DFT results

Ti2FePt9 [P4/mmm] by EAM (force field) (remark: not the ground state) -> elastic stiffness coefficient c44 73.61 GPa, Voigt-Reuss-Hill Poisson ratio ν_VRH 0.389, polycrystalline longitudinal elastic wave velocity vl 4.228 km/s, polycrystalline transverse sound velocity 1.802 km/s, elastic Debye temperature θD 246.3 K
barium stannate (BaSnO3) [R-3] by MACE-MPA-0 (machine-learned potential) -> elastic stiffness coefficient c44 29.02 GPa, Voigt-Reuss-Hill Poisson ratio ν_VRH 0.328, polycrystalline longitudinal elastic wave velocity vl 4.618 km/s, polycrystalline transverse sound velocity 2.338 km/s, elastic Debye temperature θD 304.1 K; vs expt.: BaSnO3 (cubic, Pm-3m): Poisson's ratio 0.22 (ceramic), longitudinal speed of sound 6373 m/s, or 6.373 km/s (ceramic, about 95% dense, ultrasonic pulse-echo), transverse speed of sound 3814 m/s, or 3.814 km/s (ceramic, about 95% dense, ultrasonic pulse-echo), Debye temperature 522 K (ceramic, from elastic constants)